Si dangling bond (backed by three Si) near the interface of HfO2/SiO2 on Si(001) (model 2), 0.8 Å beneath the top (001) surface of Si in contact with SiO₂, interface 1; HSE (remark: one site in one model; this method failed its lab check); transition level above valence band of Si (+1/0): 0.05 eV; transition level above valence band of Si (0/-1): 0.81 eV
rutile TiO2 with 1 Sc for Ti and 1 Ta for Ti in 8 formula units, lowest arrangement found, stress-free, space group P1, the ideal rutile cell's axes a ≤ b, single domain at 0 K and fixed strain; GGA-PBEsol (remark: the same calculation in r2SCAN+rVV10 missed its lab check; functionals give different space groups; seems to include a switch that may be irreversible; the cell is polar, so this may be a frozen ferroelectric's response; undoped rutile TiO2 comes out much too soft); permittivity between fields of ±1 MV/cm (along b): 189; polarization induced by 1 MV/cm (along b, in the stiffer sense): 13.65 μC/cm²; energy density stored at 1 MV/cm (along b, in the stiffer sense): 6.40 J/cm³; polarization induced by 1 MV/cm (along b, in the softer sense): 19.58 μC/cm²; energy density stored at 1 MV/cm (along b, in the softer sense): 5.90 J/cm³
amorphous Al₂O₃ with 7.2 OH/nm², reaction [C4H10O3P]* + Mo(PhEt)2 → [C4H10O3P]Mo(PhEt)* + PhEt (Mo(PhEt)2 = bis(ethylbenzene)molybdenum) at a full inhibitor layer of butylphosphonic acid (bound by BuPO3H2 + OH* → PC4H10O3* + H2O; 5.4 per nm²), surface cell area 1.11 nm²; r2SCAN+rVV10 (remark: not checked against measurements; from a constrained structure, not a true saddle; one patch of a glass that a learned potential made; the constraint may raise the top; the reference layer relaxed to a lower form; the slab has a lower form); transition-state energy (relative to the separated reactants): 3.16 eV
gas-phase reaction MnH(CO)5 → Mn(CO)5 + H; a collision-limit estimate on PBE0-D3(BJ) (remark: not checked against measurements); log10 of an upper bound on the high-pressure rate constant in s⁻¹ (200 °C): -12.3; log10 of an upper bound on the high-pressure rate constant in s⁻¹ (300 °C): -7.2; log10 of an upper bound on the high-pressure rate constant in s⁻¹ (400 °C): -3.6